Calculated properties

Within HSE, an O vacancy near the o-Hf0.5Zr0.5O2(100)/a-SiO2 interface (0.6 Å into the amorphous SiO2 from interface 1, total charge +2, reaction: H in the O vacancy + H on a nearby anion → the vacancy + H2) (remark: one path at one site in one model; the products have a lower arrangement; not checked against measurements) is found to have a reaction energy of 1.70 eV.

A Fe(Ga)-F(O) pair in beta-Ga2O3 (charge 0, spin 2, on the O site with 3 Ga at a mean 1.91 Å and the Ga site with 6 O at a mean 2.00 Å, about C1 symmetry, nucleus: O with 3 Ga at 1.86 to 2.01 Å and 1 Fe at 2.19 Å, 2.19 Å from the atom with the most spin, mean of 2 alike) was studied in HSE, where its a_iso(¹⁷O) equals -9.23 MHz, its anisotropic ¹⁷O hyperfine coupling constant b (A∥ = a + 2b) equals -1.73 MHz, its spin density integrated over the atom's Voronoi cell equals 0.042 electrons, its atomic s spin population ρs (PAW sphere) equals 0.004 electrons and its net p-electron spin within the atom's projector augmented-wave sphere equals 0.025 electrons.

The P(i) defect in cristobalite-like GeSe2 (space group I-42d, #122) was studied in DD-RSH-CAM, where its shortest P–Se separation, defect charge +3 equals 2.41 angstrom.

One triplet O2 molecule in amorphous TiO2 (at one cell's lowest site, centred 2.29 Å from the nearest atom of the undisturbed glass, closest contact O to O 2.48 Å) was studied in r²SCAN+rVV10 (remark: not checked against measurements; a learned potential made the glass; bonds of the glass change; the search can miss sites where the gas takes an electron or reacts), where its energy of solution from the gas phase (negative if energetically favourable) equals 0.88 eV and its change in zero-point energy on dissolution equals 0.06 eV.

Within HSE, a B(Si)-B(Si) pair in zircon-type HfSiO4 (charge -1, spin 1/2, about C1 symmetry, nucleus: O with 1 B at 1.63 Å and 2 Hf at 2.31 to 2.32 Å, with the most spin) (remark: this charge is never the stable one) is found to have an a_iso(¹⁷O) of -54.4 MHz, an anisotropic ¹⁷O hyperfine coupling constant b (A∥ = a + 2b) of -127 MHz, an electric quadrupole interaction constant eQV_zz/h of O-17 of -13.2 MHz, an asymmetry of the EFG tensor of 0.45, a spin density integrated over the atom's Voronoi cell of 0.850 electrons and an atomic s spin population ρs (PAW sphere) of 0.013 electrons.

Within r²SCAN+rVV10, originally adsorbate-free Si(100) with buckled dimer rows in p(2×2) order, with 5.1 HCl nm⁻² added by adsorption (cell area 1.18 nm²) (remark: a rebuilt layer, which a real surface needn't reach) is found to have a number of broken back bonds per cell of 3.

An O atom (bonded to 4 Zn; 2.44 Å from the defect) at interstitial H (charge -1; as H on metal; nearest metals Zn at 1.6 Å, Zn at 1.7 Å, Zn at 2.8 Å, Zn at 2.8 Å and Ga at 3.0 Å) in amorphous In-Ga-Zn oxide (In:Ga:Zn = 2:1:3) was studied in r²SCAN (remark: not checked against measurements; a learned potential made the glass; usually not the lowest form at this charge; without the cell's charged background, about 0.2 eV higher per unit of positive charge; with the core hole its sign may differ), where its O 1s BE shift (initial state only) vs. mean O BE of the defect-free film equals 0.01 eV and its initial-state O 1s core-level binding energy shift relative to the same atom in the defect-free structure equals -0.34 eV.

AlH(CH3)2* → AlH(CH3)* + CH3* on Cl-precovered (7.5 nm⁻²) Al/Ni-terminated NiAl(110) (A = 0.94 nm²) was studied in r²SCAN+rVV10//rev-vdW-DF2 (remark: the same calculation in rev-vdW-DF2 missed its lab check on clean surfaces' barriers), where its Ea,rev (from separately adsorbed products) equals 0.83 eV, its transition-state level on the energy profile, with the gas-phase reactant as zero equals -1.61 eV and its ETS(covered) − ETS(clean), both relative to the gas phase equals 0.17 eV.

The reaction O-WCl4* + Si2H6 → O-WHCl3* + SiH2(SiH3)Cl (ligand swap with a co-reactant; following O-H* + WCl5 → O-WCl4* + HCl; the grafted W is bonded to one O and one OH of the surface) on α-cristobalite SiO2(101) with 4.9 single silanols per nm² (1.63 nm² cell) was studied in r²SCAN+rVV10 (remark: the reference surface relaxed to a lower form), where its product-state bond length of the newly formed W–H bond equals 1.68 angstrom.

A loss peak (mostly the wag of NH2 bonded to two Si) in the infrared difference spectrum (after less before, reacting groups only, field normal to the surface, 20 cm-1 line width) of the step N-MoCl4* + NH3 → N-MoCl3(NH2)* + HCl (earlier: MoCl5 binds at N-H and loses Cl as HCl; one surface proton had also moved) on β-Si3N4(0001) with 6.0 NH2 and 6.0 NH per nm² (1.5 nm² cell) was studied in r²SCAN+rVV10 (remark: not checked against measurements; the product may have lower forms), where its IR intensity loss per cell (equivalent single line of the same peak height) equals 11 km/mol.

Within optB88-vdW//rev-vdW-DF2, Al(CH3)2Cl* on Al/Sc-terminated Al3Sc(111) precovered with 8.6 CH3/nm² (A = 1.16 nm²) (remark: the same calculation in rev-vdW-DF2 missed its lab check on clean surfaces; an adsorbed state may be short-lived; it binds differently on the clean surface) is found to have a coverage-induced change in adsorption energy from the clean surface (positive if weaker) of 0.67 eV.

Within PBE0-D3(BJ)//ωB97X-D3(BJ), the gas-phase protolysis Pt(CH3)2(CO)2 + N2H4 → Pt(NH2NH)(CH3)(CO)2 + CH4 (remark: the same calculation in ωB97M-V missed its lab check on transition metals' reaction enthalpies) is found to have a molar reaction enthalpy ΔrH at T = 298 K of -24.4 kJ/mol.

a freestanding ZrO2 membrane with (010) faces and 6 cation layers, derived from the polar oIII polymorph (Pca2_1) (c-polar, clean 2×1 slab cell, 1 Ti substituting Zr per 54 Å² cell, dopants in the top cation layer) was studied in LDA on r²SCAN+rVV10 geometries (remark: the same calculation in r2SCAN+rVV10 missed its lab check), where its Ti seg. energy vs. mid-film position (favorable when negative) equals -0.646 eV per Ti.

Within r²SCAN on HSE06 geometries, a Sc(Hf)-C(O) pair in monoclinic HfO2 (space group P21/c, #14) (charge +1, spin 1, on the O site with 3 Hf at a mean 2.08 Å, about C1 symmetry, nucleus: Hf with 6 O at 2.04 to 2.27 Å and 1 C at 2.46 Å, 2.46 Å from the atom with the most spin) (remark: the ground state is unsure; the isotropic part lacks core polarization) is found to have a ¹⁷⁷Hf isotropic hyperfine parameter a_iso of 46.8 MHz and a ¹⁷⁷Hf anisotropic hyperfine parameter b (A∥ = a + 2b) of 4.37 MHz.

CHC* dissociation into CH* and C* on the Al-terminated Ni2Al3(10-11) surface was studied in rev-vdW-DF2 (remark: not checked against measurements), where its reaction energy at infinite separation of the adsorbed species equals -1.52 eV.

Within HSE, the Al(i) defect in Zn4SeS3 (space group P-43m, #215) (ordered alloy) (remark: a lower state may be missing; a further charge may be stable; this method missed its lab check) is found to have a maximum stable charge state of 3 e and a minimum stable charge q_min of -1 e.

Within one-shot HSE06 on r²SCAN+rVV10 orbitals and geometries, a substrate-free ZrO2 film 6 cation layers thick, cut parallel to the (-111) plane of the monoclinic P21/c crystal (2 substitutional Lu (surface-layer Zr site) and 1 V_O per 44 Å² supercell, clean slab) (remark: not checked against measurements; the k-mesh can miss a band edge; 4f levels left out) is found to have an E_vac − E_VBM at the surface closest to the dopants of 6.81 eV, an E_vac − E_VBM at the far surface of 7.59 eV, a surface electron affinity on the side of the slab closer to the dopants of 1.72 eV, an EA (far face) of 2.50 eV and a theoretical band-gap energy (counting any surface states) of 5.09 eV.

Within r²SCAN+rVV10 with HSE06 band edges, the Ag(In) defect in In3AlAs4 (space group P-43m, #215) (alloy with ordered site occupancies, growth conditions best suited to forming the defect, μ_Ag − μ_Ag(elemental) = 0 eV, μ_In − μ_In(elemental) = -0.72 eV) (remark: not checked against measurements) is found to have an E_form at the VBM (q = -1) of 2.11 eV, an E_form at the VBM (q = -2) of 2.95 eV and a defect formation energy at mid-gap of 1.59 eV.

Within HSE06 ΔSCF on r²SCAN+rVV10 geometries, a Cl atom (in Cl3Si; bonded to Si; one of 3 alike) of the adsorbed product of the step SiCl3* → SiCl2* + Cl* (earlier: Si2Cl6 dissociates at its bond to SiCl3; SiCl3 = trichlorosilyl) on adsorbate-free Ge(100) with buckled Ge-Ge dimers in a p(2×2) arrangement (surface coverage 0.78 nm⁻²) (remark: not checked against measurements; the product may have lower forms) is found to have an EB(Cl 2p3/2) − EB(Cl 2p3/2, Cl bonded to Si in Si2Cl6 gas) of -2.08 eV.

Within PBEsol on HSE06 geometries, B on Al's site next to B on Al's site in wurtzite AlN (space group P63mc) (charge -1, spin 1/2, about C1 symmetry, nucleus: Al with 4 N at 1.88 to 2.01 Å, 3.18 Å from the atom with the most spin) (remark: this charge is never the stable one; the isotropic part lacks core polarization) is found to have an a_iso(²⁷Al) of 93.9 MHz and an axial part b of the aluminum-27 hyperfine interaction (A∥ = A_iso + 2b) of 2.83 MHz.

The O(i) defect in hexagonal La2O3 (space group P-3m1, #164) (net magnetization 1 μB (q = +1), 0 μB (q = 0)) was studied in r²SCAN (remark: one charge is never the lowest (negative U); one charge would lose its carrier to a band; the host itself traps this carrier about as well; this method missed its lab check), where its (+1/0) CTL above the VBM equals -0.03 eV and its (+1/0) CTL below the CBM equals 4.25 eV.

Within r²SCAN ΔSCF on HSE06 geometries, an O atom (bonded to 2 Si at 1.66 to 1.67 Å with an angle of 166°; 3.3 Å from the defect's centre; 2.8 Å into the amorphous SiO2 from the Si0.75Ge0.25/SiO2 interface at the channel's lower face) at a Si dangling bond (backed by two Ge and one Si) with Sb in place of the Si (charge 0; 0.2 Å into the Si0.75Ge0.25 from the Si0.75Ge0.25/SiO2 interface at the channel's lower face) in a stack of HfO2/SiO2 on Si0.75Ge0.25(001) pseudomorphically strained to Si (remark: atoms' shifts narrowly missed their lab check; one small model of the interface; the alloy is an ordered stand-in) is found to have a ΔEB(O 1s) relative to the same atom in the defect-free system of -0.14 eV.

Within r²SCAN on r²SCAN+rVV10 geometries, a C atom (in a molecule with no bond to the surface; bonded to 3 H and C; one of 2 alike) of intact adsorbed SiMe3(NEt2) on Ru(0001) with 1 ML of H in fcc sites (surface coverage 0.99 nm⁻²) (remark: at best metastable, as a reacted form is lower) is found to have a ground-state partial charge on C from Bader analysis of -0.01 e, a Q_Bader of C (final state, incl. core-hole charge) of -1.10 e and a Bader electrons gained by the adsorbate upon core-hole creation (overestimates the charge transfer) of 0.23.

Within HISS, an N vacancy near the interface of SiO2 on Si3N4 (model 2) (layer: amorphous Si3N4, distance from interface 2: 4.9 Å, bonded atoms: 3 Si) (remark: one site in one model; not converged with the cell's size; the same calculation in HSE06 missed its lab check) is found to have a Hubbard U of the defect level, U_eff, with q = 0 as the middle charge state of -0.77 eV, a Hubbard U of the defect level, U_eff, with q = -1 as the middle charge state of 2.42 eV and a Hubbard U of the defect level, U_eff, with q = -2 as the middle charge state of -1.27 eV.